Simulation summary

With rev-vdW-DF2, we obtain for an antiparallel bilayer of SnSe2 in AbC CbA stacking (at -2% biaxial strain, sites lettered from the bottom, anions in capitals) (remark: not checked against measurements; sensitive to the choice of valence shells) an E − E(AbC AcB) of 94.01 meV per unit cell and a vertical distance between the nearest atomic planes of adjacent layers of 3.789 Å.